Simulation summary

1. W8NbMo (P-1), -3% biaxial strain in the (001) plane: HSE12s+SOC density of states N(E) averaged over approximately EF ± 0.2 eV 0.316 states/eV per atom, strain energy 53.28 meV/atom, avg. in-plane stress (+ = tension) -18.43 GPa
2. Fe-Co-Pt compound Fe3CoPt2 (P4/mmm, tetragonal): HISS (remark: doubtful: it relaxed to a cell whose proportions differ from the given one's by over 8%) density of states N(E) averaged over approximately EF ± 0.2 eV 0.146 states/eV per atom, near-EF spin polarization 34.33 %, largest atomic spin magnetic moment 3.624 Bohr magnetons
3. calcium lanthanum silicide CaLaSi2 (Cmcm, orthorhombic), at the lattice parameters of BaLaSi2: PBEsol density of states N(E) averaged over approximately EF ± 0.2 eV 0.635 states/eV per atom
4. Pd-Ag compound Pd5Ag3 (Cmmm, orthorhombic), [010] axis strained uniaxially by -0.8%: PBEsol density of states N(E) averaged over approximately EF ± 0.2 eV 0.838 states/eV per atom, strain energy 0.291 meV/atom, σ (uniaxial, tension positive) -0.702 GPa
5. Nb-Pt-Cu compound NbPtCu2 (P4/mmm, tetragonal): SCAN density of states N(E) averaged over approximately EF ± 0.2 eV 0.973 states/eV per atom, average band velocity magnitude at EF 3.606 10⁵ m/s
6. Nb-Ni compound Nb5Ni (Cmmm, orthorhombic): r2SCAN+rVV10 density of states N(E) averaged over approximately EF ± 0.2 eV 0.932 states/eV per atom
7. Ca-Pd-Zn compound CaPd2Zn2 (I4/mmm, tetragonal): HSE06 density of states N(E) averaged over approximately EF ± 0.2 eV 0.290 states/eV per atom
8. iridium silicide Ir2Si (Fm-3m, cubic): HSE06 density of states N(E) averaged over approximately EF ± 0.2 eV 0.607 states/eV per atom, average band velocity magnitude at EF 8.170 10⁵ m/s
9. La3AlO (Pm-3m): r2SCAN (remark: doubtful) density of states N(E) averaged over approximately EF ± 0.2 eV 0.595 states/eV per atom
10. CrB-type SiY (Cmcm, orthorhombic): PBEsol+SOC density of states N(E) averaged over approximately EF ± 0.2 eV 0.543 states/eV per atom, average band velocity magnitude at EF 4.274 10⁵ m/s
11. Cd-Pt-Ag compound Cd6PtAg (Amm2, orthorhombic): PBEsol (remark: doubtful: it relaxed to a cell whose proportions differ from the given one's by over 8%) density of states N(E) averaged over approximately EF ± 0.2 eV 0.307 states/eV per atom
12. Ti-V compound TiV2 (Cmmm, orthorhombic): r2SCAN+SOC density of states N(E) averaged over approximately EF ± 0.2 eV 1.354 states/eV per atom
13. Pd-Au-Sn compound PdAuSn (I4mm, tetragonal), at the lattice parameters of AgAuSn: optB88-vdW density of states N(E) averaged over approximately EF ± 0.2 eV 0.429 states/eV per atom
14. L10 IrV (P4/mmm, tetragonal), +1% (100) biaxial strain, out-of-plane dimension fixed: OFR2 density of states N(E) averaged over approximately EF ± 0.2 eV 1.103 states/eV per atom, average band velocity magnitude at EF 4.370 10⁵ m/s, strain energy 5.491 meV/atom, avg. in-plane stress (+ = tension) 6.761 GPa
15. AgPdIn2Bi2 (F222): r2SCAN density of states N(E) averaged over approximately EF ± 0.2 eV 0.408 states/eV per atom
16. Ru-Rh compound Ru7Rh (Fm-3m, cubic): PBEsol density of states N(E) averaged over approximately EF ± 0.2 eV 0.996 states/eV per atom
17. Mo-Cu-Au compound MoCu2Au2 (P-3m1, trigonal): PBEsol density of states N(E) averaged over approximately EF ± 0.2 eV 0.533 states/eV per atom
18. Cu-Ga-Zn compound CuGaZn (P4/nmm, tetragonal): optB86b-vdW density of states N(E) averaged over approximately EF ± 0.2 eV 0.330 states/eV per atom
19. NaMgLaAg (F-43m), on the lattice of CaMgLaAg: HSE06 density of states N(E) averaged over approximately EF ± 0.2 eV 0.873 states/eV per atom, average band velocity magnitude at EF 4.171 10⁵ m/s
20. Ir-Ru compound IrRu7 (Fm-3m, cubic), at the lattice parameters of IrPt7: PBEsol density of states N(E) averaged over approximately EF ± 0.2 eV 1.146 states/eV per atom
21. yttrium hafnium arsenide Y2HfAs3 (P-3m1, trigonal): r2SCAN+SOC density of states N(E) averaged over approximately EF ± 0.2 eV 0.266 states/eV per atom
22. β1-Cu3Al (Fm-3m), -0.75% uniaxial strain along [111]: LDA density of states N(E) averaged over approximately EF ± 0.2 eV 0.265 states/eV per atom, average band velocity magnitude at EF 11.83 10⁵ m/s
23. Mg-Y-Rh-Cu compound MgYRhCu (F-43m, cubic): HSE03 density of states N(E) averaged over approximately EF ± 0.2 eV 0.513 states/eV per atom, average band velocity magnitude at EF 6.287 10⁵ m/s
24. Sr-Pd-Ga compound SrPd2Ga (R-3m, rhombohedral): HSE06 density of states N(E) averaged over approximately EF ± 0.2 eV 0.384 states/eV per atom, average band velocity magnitude at EF 7.165 10⁵ m/s